First-principles data

1. amorphous indium gallium zinc oxide with an atomic ratio of In:Ga:Zn = 1:3:6, O atom (neighbours Zn at 1.86 Å (which has 3 O), Ga at 1.90 Å (4 O), Zn at 1.99 Å (4 O), Zn at 2.07 Å (3 O); 2.73 Å from the defect) at an O vacancy holding one H (charge +1; as H on metal; the missing O was bonded to 1 Ga and 2 Zn; nearest metals Ga at 1.8 Å, Zn at 1.9 Å, Zn at 2.3 Å, Zn at 2.6 Å and Ga at 3.3 Å): LAK ΔSCF on r2SCAN geometries (remark: not checked against measurements; a learned potential made the glass; without the cell's charged background, about 0.2 eV higher per unit of positive charge) O 1s core-level binding energy shift relative to the O average in the defect-free film 0.86 eV
2. Hf_In + H near the interface of amorphous Al$_2$O$_3$ on amorphous In$_3$GaZn$_2$O$_8$, depth in a-In$_3$GaZn$_2$O$_8$ = 2.4 Å, relative to interface 1: hybrid DFT (HSE06) (remark: one site in one model; not checked against measurements) energy required to remove the H atom to a free atom, with the Fermi level at the VBM of amorphous In$_3$GaZn$_2$O$_8$ 5.28 eV, H binding energy with E$_F$ at midgap of a-In$_3$GaZn$_2$O$_8$ (free-atom reference, positive = bound) 4.14 eV, energy released on binding a free H atom, with the Fermi level at the conduction-band minimum of amorphous In$_3$GaZn$_2$O$_8$ 3.01 eV
3. a-Al$_2$O$_3$ functionalized with OH at 7.2 groups/nm², surface O atom (bonded to 3 Al; accepting an H bond from O; 2.9 Å below the adsorbate-free surface's top heavy atom) beside reacted MeSO3H (split into CH3O3S (on Al) and H (on O)), adsorbate coverage of 0.90 per nm²: r2SCAN ΔSCF on r2SCAN+rVV10 geometries (remark: its lab check passed, but had no case like this; one small patch, and a learned potential made the glass; the surface is metastable, as it has a lower form; other products may be lower) O 1s BE (vs. E$_{vac}$ of the adsorbate-free surface, one-point calibration to experiment) 536.27 eV, O 1s relative binding energy (substrate line set to zero) 0.24 eV, initial-state term of ΔE$_B$(O 1s) relative to the substrate line 0.16 eV, final-state relaxation term in BE(O 1s) − BE(substrate O 1s) 0.08 eV
4. bare α-quartz SiO2(0001), closed by siloxane bridges, band of the antisymmetric Si-O stretch of O bonded to Hf and two Si (the higher in wavenumber of 2 such; one mode per cell) at the reacting site after the step HfCl4 → HfCl3* + Cl*, slab model with a cell area of 1.4 nm²: r2SCAN+rVV10 (remark: not checked against measurements; the product may have lower forms) infrared band strength per cell for out-of-plane polarisation 24 km/mol
5. reaction Ni(CH3C(O)CHC(CH2)O)(acac)* → Ni(acac)* + CH3C(O)CHC(CH2)O* on Si-terminated NiSi2(111), acac: acetylacetonate: RPBE//rev-vdW-DF2 (remark: the barrier may be too low, as DFT didn't follow the whole path; the barrier may be far too high, as the path may not begin at the reactant's lowest pose) forward barrier E$_a$,fwd, referenced to the adsorbed reactant 0.37 eV
6. 0.25 ML O(hcp)/Ru(0001)-(2×2), C atom (in C8H10O2Ru; bonded to 3 C and Ru; one of 2 alike) of the adsorbed product of the step Ru(dmbd)(CO)3 → Ru(dmbd)(CO)2* + CO* (dmbd = 2,3-dimethylbutadiene), adsorbate coverage of 0.99 per nm²: RPBE ΔSCF on r2SCAN+rVV10 geometries (remark: not checked against measurements; the product may have lower forms) core-level C 1s binding-energy shift (relative to C bonded to 3 C and Ru in gaseous Ru(dmbd)(CO)3, after adding the adsorbate-free surface's work function) -1.39 eV
7. ring species CH(SiH$_3$)CHCHCHCH adsorbed on hexagonal-phase MoSi$_2$(10$\bar{1}$1) with Si as the outermost layer: optB88-vdW//rev-vdW-DF2 (remark: the same calculation in rev-vdW-DF2 missed its lab check on binding energies) ΔG$_{ads}$ (harmonic approximation, 200 °C, 10 Pa) 0.17 eV, ΔG$_{ads}$ (harmonic approximation, 300 °C, 10 Pa) 0.45 eV, ΔG$_{ads}$ (harmonic approximation, 400 °C, 10 Pa) 0.73 eV
8. a free-standing (110) film of 8 cation layers cut from tetragonal (P42/nmc) HfO2, indexed on a 3.6 × 3.6 × 5.2 Å cell, with 2 H2O taken up on each face per 26 Å² cell: r2SCAN on r2SCAN+rVV10 geometries (remark: not checked against measurements; it may have no barrier to the lower form; only metastable) formation energy relative to monoclinic P21/c bulk and gas-phase H$_2$O at 0 K 89.5 meV per cation
9. Si(100)-(2×1) surface with one OH and one H per dimer (all OH on one side of the dimer row) after substitution of Cl for OH at 3.4 sites/nm², recoil ejection of SiCl from the surface, surface-normal impulse toward the vacuum on all of SiCl, linked to the slab by 3 Si–Si bonds, its Si located 1.95 Å below the uppermost atom, 1.18 nm² cell at 0 K: r2SCAN molecular dynamics (remark: not checked against measurements) estimated asymptotic outward kinetic energy of SiCl for an initial recoil energy of 10.19 eV 0.61 eV, estimated asymptotic outward kinetic energy of SiCl for an initial recoil energy of 11.38 eV 2.80 eV
10. low-density amorphous InGaZnO$_4$ (5.24 g/cm³), In atom (bonded to 5 O; to 6 O without the defect; 2.49 Å from the defect) at an O vacancy holding one H (charge +1; as H on metal; the missing O was bonded to 2 In, 1 Ga and 1 Zn; nearest metals Ga at 1.8 Å, Zn at 2.0 Å, In at 2.5 Å, In at 3.1 Å and In at 3.7 Å): LAK on r2SCAN geometries (remark: such values missed their lab check, which had only other elements; a learned potential made the glass) indium-115 quadrupolar coupling C_Q -275 MHz
11. dissociative ionization of gas-phase SiH$_2$(NCO) by electron impact to give SiH(NCO)⁺ + H + 2e⁻: ωB97M-V//ωB97X-D3(BJ) (remark: not checked against measurements) 0 K thermochemical threshold energy 11.19 eV
12. a-Si$_4$O$_5$N$_2$, one Ar atom, at the migration bottleneck of one glass model, inside a ring with 7 Si, 3 N and 4 O members, centred 2.16 Å from the nearest atom before gas insertion, tightest contact 2.50 Å from guest Ar to host O: transition-state theory on r2SCAN+rVV10 (remark: not checked against measurements; a learned potential made the glass; uncertain by an order of magnitude or more; a real film may be far more permeable) log10 of that cell's dilute-gas permeability in mol/(m s Pa) at 25 °C -57.4, log10 of that cell's dilute-gas permeability in mol/(m s Pa) at 200 °C -41.5, log10 of that cell's dilute-gas permeability in mol/(m s Pa) at 400 °C -33.4, log10 of that cell's dilute-gas permeability in mol/(m s Pa) at 900 °C -25.3
13. the gas-phase dissociation SnCl2(NCMe) → SnCl2 + MeCN, NCMe: acetonitrile: PBE0-D3(BJ)//ωB97X-D3(BJ) (remark: not checked against measurements) energy required to break the bond at T = 0 K 0.62 eV
14. a-La$_2$O$_3$, reaction La-O + HF → La-F + H-O of one molecule with one La-O bond, local geometry of one site picked for low-energy transition and final states: 2.39 Å bond from the attacked La (6 O ligands) to the leaving O (bound to 3 La, angles to the bond 105° and 106°): r2SCAN+rVV10 (remark: this method missed its lab check on reaction energies; a learned potential made the glass; other bonds change too; the search is unsure in glasses with a metal; the molecule falls apart with no barrier; the attacked bond doesn't fully break) change in Gibbs free energy on reaction at 1 bar per gaseous species and 25 °C -2.70 eV, change in Gibbs free energy on reaction at 1 bar per gaseous species and 400 °C -2.12 eV, change in Gibbs free energy on reaction at 1 bar per gaseous species and 900 °C -1.38 eV
15. W(110) (clean surface), reaction Mo(CO)6 → Mo(CO)6* (between the inhibitors) at a full inhibitor layer of ethanol (bound by EtOH → C2H5O* + ½ H2; 6.7 per nm²), 1.48 nm² periodic slab, gas held at 10 Pa: transition-state theory on optB88-vdW//r2SCAN+rVV10 (remark: not checked against measurements; from a constrained structure, not a true saddle; the inhibitors move aside, over an unknown barrier; the top may be a constrained point on the way into the layer; with estimated vibrations) E$_a$(from adsorbed state, 250 °C) in the Arrhenius rate law 2.78 eV, log10 of the surface reaction rate constant relative to the adsorbed state, k in s⁻¹, T = 250 °C -16.4, log10 of the reverse rate constant in s⁻¹ at 250 °C -17.3, log10 of the reaction probability at 250 °C -28.7
16. rutile TiO2 with 2 Ga for Ti and 1 O vacancy in 8 formula units, lowest arrangement found, (001) film at +2% biaxial strain, space group P1, the ideal rutile cell's axes a ≤ b: DFT (LDA) (remark: not checked against measurements; the cell is polar, so this may be a frozen ferroelectric's response; undoped rutile TiO2 comes out much too soft; includes local shifts around the defects) formal-charge ionic polarization 11.0 μC/cm2